{"compound": "ZrPt6Al", "space_group": "P4/mmm", "method": "DFT-r2SCAN", "formation energy per atom [eV/atom]": -0.93}
{"compound": "MgCd4Se2Te3", "space_group": "R3m", "method": "r2SCAN+D4", "remark": "doubtful: it includes the strain energy of another functional's geometry", "formation energy per atom [eV/atom]": -0.70}
{"compound": "Zr4C2AsSe", "space_group": "P-6m2", "method": "r2SCAN+rVV10", "formation energy per atom [eV/atom]": -1.32}
{"compound": "Mo4IrRhAl6", "space_group": "P-3m1", "method": "DFT-PBEsol", "formation energy per atom [eV/atom]": -0.39}
{"compound": "ZnGeN2", "space_group": "R3m", "method": "PET-MAD-S 1.6 (machine-learned potential)", "formation energy per atom [eV/atom]": -0.19}
{"compound": "Sc5Ag4Zn", "space_group": "P4/mmm", "method": "MS-PBEl", "remark": "doubtful: it includes the strain energy of another functional's geometry", "formation energy per atom [eV/atom]": -0.38}
{"compound": "InBi3STe5", "space_group": "Cm", "method": "optB88-vdW", "formation energy per atom [eV/atom]": -0.27}
{"compound": "Li2MgI4", "space_group": "Cmmm", "method": "DFT (LDA)", "formation energy per atom [eV/atom]": -1.56}
{"compound": "PtCoNi14", "space_group": "Amm2", "method": "MACE-MPA-0 (machine-learned potential)", "formation energy per atom [eV/atom]": 0.00}
{"compound": "CrIn", "space_group": "P4/nmm", "method": "SCAN+rVV10", "remark": "not the ground state; doubtful", "formation energy per atom [eV/atom]": 0.41}
{"compound": "KYSiSe2S2", "space_group": "P21", "method": "DFT-r2SCAN", "formation energy per atom [eV/atom]": -1.55}
{"compound": "CdZn5S5Se", "space_group": "P3m1", "method": "PET-OMAD-S (machine-learned potential)", "formation energy per atom [eV/atom]": -0.75}
{"compound": "MgCdZnPbS4", "space_group": "I-4", "method": "DFT (LDA)", "remark": "doubtful: it includes the strain energy of another functional's geometry", "formation energy per atom [eV/atom]": -0.83}
{"compound": "InGa3Al2N6", "space_group": "C222", "method": "PET-OMAD-S (machine-learned potential)", "formation energy per atom [eV/atom]": -0.77}
{"compound": "YCuTe2", "space_group": "C2/m", "method": "DFT-HSE06", "formation energy per atom [eV/atom]": -1.15}
{"compound": "C6H18Si2Se", "space_group": "C2/c", "method": "PET-MAD-S 1.6+D3(BJ) (machine-learned potential)", "formation energy per atom [eV/atom]": -0.24}
{"compound": "CuGeSiP3", "space_group": "Cc", "method": "DFT-r2SCAN", "formation energy per atom [eV/atom]": -0.21}
{"compound": "HfReIr2Co2Al2", "space_group": "P-4m2", "method": "MACE-MPA-0 (machine-learned potential)", "formation energy per atom [eV/atom]": -0.49}
{"compound": "Cu2HgGeSTe3", "space_group": "Cm", "method": "MACE-MPA-0 (machine-learned potential)", "formation energy per atom [eV/atom]": -0.18}
{"compound": "La4AlSbSe2", "space_group": "P2/m", "method": "AM05", "remark": "doubtful: it includes the strain energy of another functional's geometry", "formation energy per atom [eV/atom]": -1.29}
{"compound": "Hf5Ir", "space_group": "C2/m", "method": "r2SCAN+D3(BJ)-ATM+SOC", "formation energy per atom [eV/atom]": -0.32}
{"compound": "InSbSe2", "space_group": "R3m", "method": "DFT-HSE06", "remark": "doubtful: it includes the strain energy of another functional's geometry", "formation energy per atom [eV/atom]": -0.26}
{"compound": "Ag2CoGeSe4", "space_group": "Pmn2_1", "method": "SevenNet-0 (machine-learned potential)", "remark": "not the ground state", "formation energy per atom [eV/atom]": -0.17}
{"compound": "HgInBr4", "space_group": "P-1", "method": "DFT (LDA)", "remark": "doubtful: it includes the strain energy of another functional's geometry", "formation energy per atom [eV/atom]": -0.91}
{"compound": "Sc4RhCu2In", "space_group": "R-3m", "method": "DFT-PBEsol", "formation energy per atom [eV/atom]": -0.50}
{"compound": "Hf4TiSe8Te2", "space_group": "P3m1", "method": "TM", "remark": "doubtful: it includes the strain energy of another functional's geometry", "formation energy per atom [eV/atom]": -1.22}
{"compound": "ordered In0.5Ga0.5Cl3", "space_group": "C2", "method": "vdW-DF2", "formation energy per atom [eV/atom]": -1.22}
{"compound": "PbCd2Se3", "space_group": "C2/c", "method": "DFT-r2SCAN", "formation energy per atom [eV/atom]": -0.65}
{"compound": "Sc4SbTe3", "space_group": "Pmm2", "method": "r2SCAN+D3(BJ)-ATM", "formation energy per atom [eV/atom]": -1.35}
{"compound": "SrPd2Pb2", "space_group": "P4/nmm", "method": "DFT-HSE06", "formation energy per atom [eV/atom]": -0.63}
{"compound": "ordered AuCd0.5Zn0.5", "space_group": "I4/mmm", "method": "RPA@r2SCAN", "formation energy per atom [eV/atom]": -0.20}
{"compound": "Mg4IrPdIn2", "space_group": "P-6m2", "method": "DFT-HSE06", "formation energy per atom [eV/atom]": -0.46}